Computed values

The recoil ejection of TiH from the surface of initially adsorbate-free TiN(100) slab with H added at an areal density of 5.6 nm⁻² (9.044 eV outward normal kick, whole TiH moiety with shared ligands, anchored by 4 Ti-N and 3 H-Ti bonds, Ti 2.37 Å below the highest atom, 0.71 nm² cell, 0 K, 1 trajectory) was studied in r2SCAN molecular dynamics, where its m(TiH) within the atomic spheres at t = 8.8 fs equals 0.72 Bohr magnetons, its m(TiH) within the atomic spheres at t = 19.3 fs equals 1.25 Bohr magnetons, its m(TiH) within the atomic spheres at t = 29.8 fs equals 1.63 Bohr magnetons, its m(TiH) within the atomic spheres at t = 41.78 fs equals 1.80 Bohr magnetons, its m(TiH) within the atomic spheres at t = 57.89 fs equals 2.13 Bohr magnetons and its m(TiH) within the atomic spheres at t = 77.25 fs equals 2.28 Bohr magnetons.